Calculated properties

Ag2CdSe2SiTe2 (Fmm2), (110) surface, 9.1 Å slab | DFT (r2SCAN) | E_surf 0.4 J/m²
WPd5Pt3 (Imm2) | DFT (PBEsol) | calculated bandgap energy 0.0 eV